crystal; symmetry; system; theory; remark; photon energy at which the absorption coefficient reaches 1 μm⁻¹ [eV]
trigonal Mg5Se7Zn2; P3m1, no. 156; -; r²SCAN with independent particles and G0W0's gap, where absorption reaches 1 per μm; by direct transitions alone, 1.11 eV above the indirect gap; 2.67
rhombohedral CuGeSbSe2Te; R3m, no. 160; -; r²SCAN with independent particles and HSE06's gap, where absorption reaches 1 per μm; by direct transitions alone, 0.16 eV above the indirect gap; 0.70
rhombohedral FeO3Rh; R3c, no. 161; gap: own, wavelength: 589, thickness: 500; r²SCAN+U with independent particles and r²SCAN+U's gap, where absorption reaches 1 per μm; by direct transitions alone, 0.05 eV above the indirect gap; 1.61
monoclinic magnesium tungsten oxide; C2/m, no. 12; gap: own, wavelength: 589, thickness: 500; r²SCAN with independent particles and r²SCANh's gap, where absorption reaches 1 per μm; by direct transitions alone, 0.52 eV above the indirect gap; 4.50
monoclinic FeMoO3; C2/m, no. 12; -; r²SCAN+U with independent particles and r²SCAN+U's gap, where absorption reaches 1 per μm; by direct transitions alone, 0.41 eV above the indirect gap; 1.40
trigonal ordered In0.5Ga0.125Al0.375TeI0.5Br0.5; P3m1, no. 156; -; r²SCAN+rVV10 with independent particles and HSE06's gap, where absorption reaches 1 per μm; 0.63 eV above the gap; 2.32
rhombohedral ordered Cd0.8Zn0.2Se; R3m, no. 160; -; r²SCAN with independent particles and HSE06's gap, where absorption reaches 1 per μm; -; 1.62
Cu2FeRhO4; P2/m; gap: HSE06, wavelength: 193, thickness: 500; r²SCAN+U with independent particles and HSE06's gap, where absorption reaches 1 per μm; by direct transitions alone, 0.22 eV above the indirect gap; 2.21
trigonal In4Li2S2Se4Zn; P-3m1, no. 164; -; r²SCAN with independent particles and HSE06's gap, where absorption reaches 1 per μm; -; 1.66
monoclinic molybdenum(V) oxide; C2/c, no. 15; gap: HSE06, wavelength: 193, thickness: 500; r²SCAN+U with independent particles and HSE06's gap, where absorption reaches 1 per μm; by direct transitions alone, 0.13 eV above the indirect gap; 1.16
orthorhombic CuLuO3; Ama2, no. 40; -; r²SCAN+U with independent particles and r²SCAN+U's gap, where absorption reaches 1 per μm; by direct transitions alone, 0.55 eV above the indirect gap; 1.54
monoclinic CsGaS4Sn; P2/c, no. 13; -; r²SCAN+rVV10 with independent particles and HSE06's gap, where absorption reaches 1 per μm; by direct transitions alone, 0.37 eV above the indirect gap; 2.79